DFT results

r²SCAN run on CaSe2O5 in Pbcn, at 300 K finished: 50% quantile of the κL-weighted phonon frequency distribution = 45 cm-1
r²SCAN run on BaH2SiP4O14 in P-1, at 600 K finished: 50% quantile of the κL-weighted phonon frequency distribution = 101 cm-1
r²SCAN+rVV10 run on C4H4CdN10 in Pbcn, at 300 K finished: 90% quantile of the κL-weighted phonon frequency distribution = 137 cm-1
r²SCAN run on sodium ethanedioate in P21/c, at 300 K finished: 50% quantile of the κL-weighted phonon frequency distribution = 70 cm-1
r²SCAN run on aluminum orthoniobate in I41md, at 300 K finished: 50% quantile of the κL-weighted phonon frequency distribution = 105 cm-1, 90% quantile of the κL-weighted phonon frequency distribution = 275 cm-1
r²SCAN run on CsPt(SO4)2 in P-1, at 300 K finished: 90% quantile of the κL-weighted phonon frequency distribution = 379 cm-1
r²SCAN run on Sr2GaNbO6 in I4/m, at 300 K finished: 50% quantile of the κL-weighted phonon frequency distribution = 170 cm-1, 90% quantile of the κL-weighted phonon frequency distribution = 381 cm-1
r²SCAN run on Ca2ThSi8O20 in I422, at 300 K finished: 50% quantile of the κL-weighted phonon frequency distribution = 111 cm-1
r²SCAN run on copper trifluoride in Im-3, at 600 K finished: 50% quantile of the κL-weighted phonon frequency distribution = 83 cm-1, 90% quantile of the κL-weighted phonon frequency distribution = 327 cm-1
r²SCAN run on LiAlB2O5 in C2/c, at 300 K finished: 90% quantile of the κL-weighted phonon frequency distribution = 215 cm-1
r²SCAN run on sodalite-type C4A3, at 300 K finished: 50% quantile of the κL-weighted phonon frequency distribution = 55 cm-1, 90% quantile of the κL-weighted phonon frequency distribution = 229 cm-1
r²SCAN+U run on MgFeP4O12 in C2/c, at 300 K finished: 90% quantile of the κL-weighted phonon frequency distribution = 211 cm-1